BLYP run on C40 CrSi2 (space group P6222), (0001) surface, 4.2 Å film (remark: doubtful: it includes the strain energy of another functional's geometry) finished: specific surface energy = 1.21 J/m²
PBEsol run on Ge2 Hf1 O8 Zr1 (space group I-4, No. 82) finished: density ρ = 7.293 g/cm³, average distance from each atom to its closest neighbor = 1.838 angstrom, lattice parameter a = 4.855 angstrom, c = 10.49 angstrom, mean Hf–neighbor distance (8 nearest neighbors) = 2.179 angstrom, mean Zr–neighbor distance (8 nearest neighbors) = 2.196 angstrom
PBEsol+D3(BJ) run on Ga2AlAsSb2 (space group Imm2), (100) surface, 8.6 Å film (remark: doubtful: it includes the strain energy of another functional's geometry) finished: specific surface energy = 0.86 J/m²
rev-vdW-DF2 run on Mo1 S1 Se3 Ta1 (space group P3m1, No. 156), neutral vacancy on the Se sublattice (V_Se) (site 1 of 3), cell size N_atoms = 24 finished: DOS within ~0.4 eV of EF = 0.460 states/eV per atom